| Compound | Symmetry | System | Method | Remark | Result |
|---|---|---|---|---|---|
| white tin (Sn) | - | +0.8% equibiaxial strain in (100) | DFT-r2SCAN | - | lowest optical phonon at the zone centre (negative if imaginary) 48.68 cm⁻¹ |
| Ge₄SSeTe₂ | R3m | 1.5 GPa | DFT-PBEsol | - | lowest optical phonon at the zone centre (negative if imaginary) 41.27 cm⁻¹ |
| La₂NiAs₂ | I4/mmm | - | DFT-PBEsol | - | lowest optical phonon at the zone centre (negative if imaginary) 43.31 cm⁻¹ |
| GePb₂Te₃ | P3̄m1 | - | DFT-HSE06 | - | lowest optical phonon at the zone centre (negative if imaginary) -53.11 cm⁻¹ |
| Li₃Sb | Fm3̄m | - | optPBE-vdW | - | lowest optical phonon at the zone centre (negative if imaginary) 163.2 cm⁻¹ |
| Y₄PNS₂ | P2/m | - | DFT-PBEsol | - | lowest optical phonon at the zone centre (negative if imaginary) 99.20 cm⁻¹; electron-phonon coupling constant λ 0.340; electrons' mean free path at 300 K 8.023 nm |
| Zr3V3N4 | R32 | - | DFT-PBEsol | - | lowest optical phonon at the zone centre (negative if imaginary) 160.0 cm⁻¹; resistivity from phonons at 300 K (in the basal plane) 90.14 μΩ cm; resistivity from phonons at 300 K (along c) 119.0 μΩ cm; electron-phonon coupling constant λ 0.796; electrons' mean free path at 300 K 1.847 nm |
| CuPt₄ | I4/m | +0.8% equibiaxial strain in (001) | MEAM (force field) | - | lowest optical phonon at the zone centre (negative if imaginary) 97.40 cm⁻¹ |
| Pb₂Zn₂SeSTe₂ | Pm | - | PET-MAD-S 1.6 (machine-learned potential) | - | lowest optical phonon at the zone centre (negative if imaginary) 34.97 cm⁻¹ |
| AuFeI₄ | I4̄ | - | AM05 | not the ground state | lowest optical phonon at the zone centre (negative if imaginary) 24.13 cm⁻¹ |
| Ga2SbAs | I-42d | - | DFT-PBEsol | - | lowest optical phonon at the zone centre (negative if imaginary) 60.00 cm⁻¹ |
| CsMg₄Bi₃ | P4/mmm | - | DFT-PBEsol | - | lowest optical phonon at the zone centre (negative if imaginary) 40.77 cm⁻¹ |
| ordered Rb₀.₅K₀.₅Br | Fm3̄m | - | SOGGA | - | lowest optical phonon at the zone centre (negative if imaginary) 81.40 cm⁻¹ |
| Sc₃RhAl₃Si₂ | P6̄2m | - | DFT-PBEsol | - | lowest optical phonon at the zone centre (negative if imaginary) 164.1 cm⁻¹; resistivity from phonons at 300 K (in the basal plane) 36.94 μΩ cm; resistivity from phonons at 300 K (along c) 41.41 μΩ cm; electron-phonon coupling constant λ 0.258; electrons' mean free path at 300 K 8.447 nm |
| CsGaTe₂ | C2/c | at the lattice parameters of CsGaSe₂ | DFT-r2SCAN | - | lowest optical phonon at the zone centre (negative if imaginary) 42.00 cm⁻¹; mean electronic relative permittivity 6.061; long-wavelength refractive index (mean over directions) 2.462 |
| LaYCuZn | F4̄3m | at the lattice parameters of LaYAgZn | DFT-PBEsol | - | lowest optical phonon at the zone centre (negative if imaginary) 62.30 cm⁻¹ |